At the r²SCAN level, Fe<sub>5</sub>WSi<sub>2</sub> in P-4m2, #115 shows an enthalpy of formation of -0.1 eV per atom.

According to r2SCAN+rVV10, RuGa<sub>2</sub>OS<sub>2</sub> in Cm, #8 has a mass density of 5.28 g/cm^3, an E<sub>hull</sub> (compound itself excluded from the hull) of 441 meV atom⁻¹, an E<sub>coh</sub> of 4.28 eV per atom and a Fermi-level density of states of 0.28 per eV per atom.

According to r²SCAN, BaBe2N2 in I4/mcm has a G of 64 GPa and an E-modulus of 159 GPa.

At the r²SCAN level, Ni<sub>4</sub>Co<sub>3</sub>Ge in R-3m, #166 shows a largest site-resolved magnetic moment of 1.77 Bohr magnetons, a magnetisation μ<sub>0M</sub> of 0.95 T, a magnitude of the spin polarization at the Fermi level of 70 % and a FM stabilisation energy against the most favourable competing order of 49 meV per magnetic atom.